Calculations on GeO2 (space group Pna21) (+0.5% uniaxial strain along [100]) with r2SCAN yield an a-axis length of 5.172 Å, a lattice parameter b of 7.106 Å, a c-axis lattice parameter of 5.050 Å, a ρ of 3.744 g/cm^3 and a ⟨ε$_⊥$⟩ of -0.091 %. Experimentally, unstrained GeO2 (argutite, P42/mnm) has a density of 6.28 g/cm³ (from X-ray cell).